Computed values

MgInAlO4 (R3m, #160) (ε = +2.4% along [0001], all other strain components zero) was studied in PBEsol, where its avg. NN distance r_NN equals 1.966 Å, its shortest O–neighbor distance in the first coordination shell equals 1.889 Å and its longest O–X distance (X = first-shell neighbor) equals 2.196 Å.
Si5Ge3 (P-43m, #215) (under uniaxial strain of -0.75% in the [110] direction) was studied in Tersoff (force field) (remark: without LO-TO splitting), where its highest Γ-point phonon frequency equals 502 cm^-1.
Within PET-OMAD-S+D3(BJ) (machine-learned potential), MgCd2ZnSe4 (I-4) is found to have an E_form of -0.68 eV atom⁻¹.
Ca3Zr3Sn2C2 (P-4m2, #115) (biaxially strained by +0.5% in the (100) plane) was studied in PW91, where its calculated E_g equals 0.00 eV.
Within r²SCAN, ZnCuO2 (P4/mmm, #123) (in the ZnCdO2 lattice) is found to have a net magnetization of 0.25 μB/atom.
Within PBE, KCuMoN2 (P-4m2) (remark: doubtful) is found to have a density of states within about 0.2 eV of the Fermi energy of 0.576 states/eV per atom.
TiTaWSi6 (P2, #3) was studied in SevenNet-l3i5 (machine-learned potential), where its average volume per atom equals 14.1 Å³/atom.
SrAuAs (P63/mmc, #194) (biaxially strained by +1.5% in the (10-10) plane) was studied in PBE, where its frequency of the lowest Γ-point optical mode (negative values denote imaginary frequencies) equals 44.36 cm^-1.
Within HSE03, a sheet of MnSb2F12 (-0.75% uniaxial strain in its plane, at right angles to a shortest lattice vector) is found to have a net magnetization of 0.33 μB/atom.
ScTaO4 (Cmmm, #65) was studied in PBEsol (remark: doubtful), where its average electron effective mass equals 0.82 m0.
Within PBEsol, YGa3Al4N8 (Pm, #6) is found to have an orientationally averaged effective hole mass (harmonic average) of 2.507 m0.
Within PBE+D3(BJ), WS2 (P63/mmc, #194) is found to have an average electron effective mass of 0.50 m0.
MgSnO3 (Pnma, #62) was studied in GLLB-SC (remark: doubtful), where its orientationally averaged effective hole mass (harmonic average) equals 2.133 m0.
C15 LaNi2 (Fd-3m) (+1.5% biaxial strain in the (111) plane) was studied in LDA, where its density of states within about 0.2 eV of the Fermi energy equals 0.576 states/eV per atom.
cubic double perovskite Sr2MnMoO6 was studied in LDA, where its net magnetization equals 0.33 μB/atom.
Pb2ZrSnO6 (P4/mmm) was studied in HSE06@PBE, where its calculated smallest valence-to-conduction band gap at the same k-point equals 3.527 eV.
HfTi2SiO8 (Pm, #6) (under uniaxial strain of +1.5% in the [010] direction) was studied in PBEsol, where its calculated smallest valence-to-conduction band gap at the same k-point equals 1.753 eV.
TiMn2NbO8 (Cmmm, #65) (in the TiV2NbO8 lattice) was studied in r²SCAN (remark: doubtful: differences from other cells or methods may come from unequal k-meshes, smearings or other settings), where its largest atomic spin magnetic moment equals 2.894 μB.
Si6Ge5Sn (P3m1, #156) was studied in revPBE (remark: doubtful: the gap is so narrow that the bands may be inverted), where its orientationally averaged effective hole mass (harmonic average) equals 0.156 m0.
Within AM05, HfCo6Ge4Si2 (P-6m2, #187) is found to have an E_form of -0.52 eV atom⁻¹.
Cs2Ge2Cl5Br (Cmmm, #65) was studied in PET-OMAD-S (machine-learned potential), where its average volume per atom equals 29.1 Å³/atom.
Within LDA, TaSi (P63/mmc, #194) (at a pressure of 1.5 GPa) (remark: doubtful) is found to have a mean carrier speed at the Fermi energy of 3.882 10⁵ m/s.
WCoSi4 (P4/mmm, #123) was studied in PBEsol, where its ρ equals 7.074 g cm⁻³, its avg. NN distance r_NN equals 2.337 Å, its lattice parameter a equals 3.523 Å, its unit-cell edge length c equals 6.716 Å and its average of the 8 shortest interatomic distances from the W site equals 2.592 Å.
Within PBE, SnCO4 (C2/m, #12) is found to have an average volume per atom of 13.9 Å³/atom.